{"formula": "copper zinc tin sulphide", "sg": "P-42c, #112", "xc": "DFT-HSE06", "computed electronic band gap [eV]": 1.29}
{"formula": "Rh3SnB", "sg": "P4/mbm, #127", "xc": "DFT-r2SCAN", "computed electronic band gap [eV]": 0.00}